Computed values

Within HSE06 hybrid DFT, Ga replacing Ge next to an O vacancy (Ga_Ge–V_O) in rutile germanium dioxide (charge 0, spin 1/2, about Cs symmetry, nucleus: Ge with 5 O at 1.86 to 1.93 Å, with the most spin) (remark: this charge is never the stable one) is found to have an e²qQ/h of ⁷³Ge of -18.8 MHz, an electric field gradient asymmetry parameter of 0.80, a Voronoi spin population of the atom of 0.376 electrons, a l = 0 projected spin population in the atom's PAW sphere of 0.122 electrons, a net p-electron spin within the atom's projector augmented-wave sphere of 0.092 electrons and a d-orbital spin population in the atom's PAW sphere of 0.018 electrons.